Calculated properties

Formula	Theory	Remark	Common logarithm of an upper bound on the high-pressure-limit rate constant in s⁻¹ at 200 °C	Common logarithm of an upper bound on the high-pressure-limit rate constant in s⁻¹ at 300 °C	Common logarithm of an upper bound on the high-pressure-limit rate constant in s⁻¹ at 400 °C
gas-phase reaction In(NMe2)3 → In(NMe2)2 + NMe2	a collision-limit estimate on r2SCAN-D4//PBE0-D3(BJ)	not checked against measurements	0.1	3.6	6.1
gas-phase reaction Si(GeH3)(NMe2)3 → Si(NMe2)3 + GeH3	a collision-limit estimate on ωB97M-V//PBE0-D3(BJ)	not checked against measurements	-15.7	-9.6	-5.4
gas-phase reaction AuMe3(CO) → AuMe3 + CO	a collision-limit estimate on CCSD(T)//PBE0-D3(BJ)	not checked against measurements	8.4	10.1	11.2
the gas-phase reaction TiHCl3 → TiHCl2 + Cl	a collision-limit estimate on CCSD(T)//PBE0-D3(BJ)	not checked against measurements	-27.8	-19.9	-14.4
the gas-phase reaction Cr(CO)5(SMe2) → Cr(CO)4(SMe2) + CO	a collision-limit estimate on ωB97M-V//PBE0-D3(BJ)	not checked against measurements	2.5	5.3	7.2
the gas-phase reaction Te(OEt)2 → Te(OEt) + OEt	a collision-limit estimate on PBE0-D3(BJ)	not checked against measurements	-3.9	0.4	3.4
the gas-phase reaction SiHCl3 → SiCl3 + H	a collision-limit estimate on r2SCAN-D4//PBE0-D3(BJ)	not checked against measurements	-23.2	-16.2	-11.3
gas-phase reaction AsH3 → AsH2 + H	a collision-limit estimate on ωB97M-V//PBE0-D3(BJ)	not checked against measurements	-17.0	-11.1	-7.0
gas-phase reaction BiH2(NEt2) → BiH2 + NEt2	a collision-limit estimate on CCSD(T)//PBE0-D3(BJ)	not checked against measurements	0.4	3.5	5.7
gas-phase reaction Be(NH2)2 → Be(NH2) + NH2	a collision-limit estimate on ωB97M-V//PBE0-D3(BJ)	not checked against measurements	-36.9	-27.4	-20.6
gas-phase reaction GaH2(CF3) → GaH2 + CF3	a collision-limit estimate on CCSD(T)//PBE0-D3(BJ)	not checked against measurements	-16.8	-10.8	-6.7
gas-phase reaction TePhCl → TeCl + Ph	a collision-limit estimate on r2SCAN-D4//PBE0-D3(BJ)	not checked against measurements; spin-orbit coupling is treated only roughly	-8.5	-3.9	-0.6
gas-phase reaction SbMe → Sb + Me	a collision-limit estimate on r2SCAN-D4//PBE0-D3(BJ)	not checked against measurements	-5.9	-2.1	0.6
gas-phase reaction Ti(NMe2)3(NEt2) → Ti(NMe2)3 + NEt2	a collision-limit estimate on ωB97M-V//PBE0-D3(BJ)	not checked against measurements; unsure, as CCSD(T) disagrees	-14.8	-8.7	-4.5
gas-phase reaction MgCpPh → MgCp + Ph	a collision-limit estimate on ωB97M-V//PBE0-D3(BJ)	not checked against measurements	-17.8	-11.6	-7.2
gas-phase reaction ZnMeBr → ZnBr + Me	a collision-limit estimate on CCSD(T)//PBE0-D3(BJ)	not checked against measurements	-17.7	-11.4	-7.1